Computed values

With DFT-PBEsol, we obtain for GeSi9 in Imm2 (remark: doubtful) an effective mass of electrons of 0.27 m_e. Calculations on La2OSe2 in Ibam with DFT-PBEsol yield a directionally averaged hole effective mass (harmonic mean) of 0.467 m_e, a VRH shear modulus G of 28.99 GPa, a Hill-averaged Young's modulus of 77.21 GPa, a Voigt-Reuss-Hill Poisson ratio ν_VRH of 0.332 and a longitudinal sound velocity vl (polycrystalline) of 4.247 km s⁻¹. Calculations on AgHg2AlS4 in I-42m with DFT (r2SCAN) (remark: doubtful: two programs disagree under PBEsol) yield an orientation-averaged phonon thermal conductivity at 300 K of 0.564 W/m-K, a lattice thermal conductivity perpendicular to the c axis at 300 K of 0.604 W/m-K, a c-axis component of the lattice thermal conductivity tensor at 300 K of 0.485 W/m-K and an orientation-averaged phonon thermal conductivity at 300 K for isotopically pure material of 0.565 W/m-K. With DFT (r2SCAN), we obtain for CdInLa₂ in P4/mmm, #123 a mass per unit volume of 6.805 g/cm³, an average nearest-neighbor distance of 3.421 angstrom, a lattice constant a of 3.913 angstrom, a c-axis length of 8.051 angstrom and an average of the 8 shortest interatomic distances from the Cd site of 3.421 angstrom.